G0W0@ωB97X-D3(BJ)//ωB97X-D3(BJ) run on gaseous Ga(dmae), name: (2-dimethylaminoethoxo)gallium finished: binding energy of occupied level 1, counted from the highest, with levels of like energy grouped = 7.9 eV
r2SCAN on HSE06 geometries run on orthorhombic HfO₂ (hafnium oxide) in Pca2₁, No. 29, Al–Al defect pair (AlHf–AlHf), charge -1, spin 1/2, about C1 symmetry, nucleus: Hf with 7 O at 2.05 to 2.31 Å, 3.56 Å from the atom with the most spin (remark: this charge is never the stable one; the electron may be partly the host's own; the isotropic part lacks core polarization) finished: isotropic component of the ¹⁷⁷Hf hyperfine tensor = -9.18 MHz, axial part (A∥ − A_iso)/2 of the ¹⁷⁷Hf hyperfine tensor = 0.42 MHz
DFT (r2SCAN) run on interfacial diffusion of Cl along the Ti-terminated Rh(111)–TiN(111) coincidence boundary, matched at 16:13 surface cells, rotated by 13.9°, TiN strained by -0.4% and -0.4% (remark: this method missed its lab check; an idealized interface) finished: segregation energy from the Rh lattice interior, most stable bulk site as reference (negative = stable segregation) = -0.98 eV
rev-vdW-DF2 run on (001) facet of monoclinic ZrO₂ hydroxylated to 7.5 bridging OH sites per nm², band of the O-H stretch of hydrogen-bonded OH bonded to two Zr (the higher in wavenumber of 2 such; 2 modes per cell) at the reacting site after the step O-H* + SiMe3(NMe2) → O-SiMe3* + HNMe2, 1.1 nm² cell (remark: the product may have lower forms) finished: average length of the stretching bonds = 0.994 Å